Computed values

C (Fd-3m), Li on C's site, charge +1, spin 1, about C3v symmetry | HSE06 (remark: such values missed their lab check; may be spin-contaminated; not corrected for spin contamination) | axial ZFS DSS from the spin-spin interaction alone 6547 MHz | magnitude of the zero-field splitting parameter E (spin-spin contribution only) 0.00 MHz